Calculated properties

r²SCAN+rVV10 predicts that a free-standing (001) film of 6 cation layers cut from antipolar orthorhombic (Pbca) Hf0.5Zr0.5O2 (indexed on a 10.0 × 5.2 × 5.1 Å cell, Hf and Zr in alternate planes, in-plane lattice relaxed, with areas as cut, bare) (remark: not checked against measurements; the k-mesh can miss a band edge) has an energy from the valence band maximum to the vacuum level (average of both surfaces) of 7.06 eV, an electron affinity averaged over both surfaces of 3.09 eV and a calculated Eg (counting any surface states) of 4.0 eV.
rev-vdW-DF2 gives the surface reaction of acac ligands with adsorbed HCOOH to adsorbed Hacac and HCOO on Ru(10-11) (Hacac: acetylacetone (enol), acac: acetylacetonate) (remark: not checked against measurements) a ΔEr (each adsorbed species calculated separately) of -0.17 eV.
HSE06 predicts that a B atom occupying an O lattice site in rutile titania (P4_2/mnm, #136) (remark: this charge state isn't settled) has a B–O nearest-neighbour bond length for charge +5 of 1.48 Å, a B off-site displacement, q = +5 of 1.78 Å, a B–O nearest-neighbour bond length for charge +4 of 1.46 Å and a B off-site displacement, q = +4 of 1.80 Å.
TASK on r²SCAN geometries predicts that heavily niobium-doped In2O3 (Ia-3) with 6.25% indium-site substitution (1.9×10²¹ cm⁻³) (periodic array of neutral dopants, site beside 6 O, at the undoped r2SCAN lattice, site symmetry 2, no spin-orbit coupling) (remark: not checked against measurements; another form is close in energy, and other methods may prefer it; one dopant per cell can't show mixed charge states) has a free electrons per dopant of 1.
PBEsol on rescaled r²SCAN geometries (VASP) gives an interstitial H atom at the (4,4) 4SSF on (0001) in silicon carbide (SiC) (P6_3mc, #186) (4H polytype, Zhdanov numbers counted towards the Si face, charge +1, relative to its lowest site in the bulk on the polar fault's lower-energy side) (remark: not checked against measurements; a relaxation didn't converge; uncertain by about 0.01 eV from the potential step across the fault) a relative energy of the site coordinated by 1 C, 0.8 Å from the fault centre towards the cation-terminated face of 0.118 eV and a relative energy of the site coordinated by 1 C, 4.7 Å from the fault centre towards the anion-terminated face of 0.067 eV.
r²SCAN+rVV10 predicts that PH3 on clean NiSi(010) (Pnma setting, b the shortest axis) (coverage 0.89 per nm², reacted: split into PH2 (on Si) and H (on Si), 1 P-H bond opened) (remark: not checked against measurements; the thin slab distorts; the surface is metastable, as it has a lower form; other products may be lower) has a reactive adsorption energy relative to the gas-phase molecule (negative = exothermic) of -1.98 eV.
CCSD(T)-corrected RPA+rSE//r²SCAN+rVV10 gives H2S adsorbed on hydroxylated α-quartz SiO2(0001) with 9.7 geminal OH groups per nm² (coverage 0.70 per nm², intact) (remark: this method missed its lab check) an adsorption energy (negative if bound) of -0.22 eV.
HSE06 on r²SCAN+rVV10 geometries gives polar orthorhombic (Pca2_1) HfO2, Gd on 12.5% of cation sites, Ti on 6.25% of cation sites, compensating O vacancies on 3.12% of O sites (stress-free, one quasi-random Hf26Gd4Ti2O62 cell, uniform polarization reversal with oxygen crossing the cation planes, through Pbcm) (remark: the polar phase is strongly distorted; 4f levels left out) a calculated Eg (at the transition state) of 4.7 eV.
RPBE//rev-vdW-DF2 gives the reaction Ti(N(CH3)2)4* → Ti(N(CH3)2)3* + N(CH3)2* on Si-terminated C54-TiSi2(111) (remark: the reactant is unbound in this method, so this means little) an ETS − EIS, with the adsorbed reactant as initial state of 0.26 eV.
HSE06 gives interstitial Pd in MgO (Fm-3m) (remark: a lower state may be missing; this method missed its lab check on levels) an emission linewidth at 300 K for electron capture by the +1 charge state of 0.75 eV.
RPBE ΔSCF on r²SCAN+rVV10 geometries gives a surface Ru atom (bonded to 6 Al and 4 Ru, and to 2 C and Ru of the adsorbate; 0.2 Å above the adsorbate-free surface's top heavy atom) beside reacted Ru(EtCp)2 (split into C14H17Ru (on Al and Ru) and H (on Ru)) on clean RuAl(110) slab (coverage 1.00 per nm²) (remark: its lab check passed, but had no case like this; other products may be lower) a binding energy offset of the ruthenium 3d5/2 photoemission peak from the substrate's own peak of 0.46 eV.
r2SCAN predicts that a Zn atom (bonded to 4 O; 3.76 Å from the defect) at an O vacancy (charge 0; the missing O was bonded to 1 In, 1 Ga and 2 Zn; nearest metals Ga at 1.6 Å, Zn at 1.7 Å, In at 2.4 Å, Zn at 2.6 Å and Zn at 3.3 Å) in amorphous In-Ga-Zn oxide (In:Ga:Zn = 1:1:4) (remark: such values missed their lab check; a learned potential made the glass) has a ⁶⁷Zn quadrupole coupling C_Q (eQV_zz/h) of -18.0 MHz and an asymmetry parameter η of the electric field gradient tensor of 0.39.
rev-vdW-DF2 predicts that cyclo[CH(O)CHCHCHCH]* + O* → cyclo[CCHCH(O)CHCH]* + OH* on W(110) (remark: this method missed its lab check) has a reaction barrier referenced to the separately adsorbed reactants of 1.61 eV.
r2SCAN predicts that an extra Ag atom in amorphous TiN (relaxed from the largest voids, mean over sites) (remark: a learned potential made the glass) has a QB(Ag), relaxed site of -0.37 e, a QTAIM atomic volume of Ag at the equilibrium position of 19.7 Å³, a magnetic moment of Ag at rest of 0.0 μ_B and a nearest-neighbour distance from Ag at its equilibrium position of 2.25 Å.
HSE06 gives Si on Sn's site in rutile SnO2 (P42/mnm) (charge +1, spin 1/2, about C2v symmetry, nucleus: O with 1 Si at 1.82 Å and 2 Sn at 2.12 to 2.14 Å, 2.64 Å from the atom with the most spin, mean of 4 alike) a ¹⁷O isotropic hyperfine coupling constant of -2.71 MHz, a ¹⁷O dipolar hyperfine coupling T (A∥ = a_iso + 2T) of -4.84 MHz, a CQ(¹⁷O) of 6.17 MHz, a ηQ of 0.47, a net spin within the atom's Voronoi cell of 0.025 electrons and an integrated s spin density inside the atomic PAW sphere of 0.001 electrons.
PBE0-D3(BJ) gives the gas-phase reaction Mo(acac)3 → Mo(acac)2 + acac (acac: acetylacetonato) (remark: not checked against measurements) a bond dissociation energy at 298 K (as an enthalpy) of 383.9 kJ mol⁻¹ and an entropy of reaction at 298 K and 1 bar of 223 J/(mol K).